Computed values

DFT (PBEsol) gives Ge₂Si₁₁C (Imm2) a density of states within about 0.4 eV of the Fermi level of 0.077 states/eV per atom.
MACE-MPA-0 (machine-learned potential) gives K₂MgCoH₆ (P3̄m1) a bulk modulus of 28 GPa.
revTPSS predicts that In4Al2N3Sb3 (P3m1) has a theoretical band gap of 0.00 eV.
r2SCAN meta-GGA gives Ba₂N₆BrF (Pm) a formation energy of -1.21 eV/atom.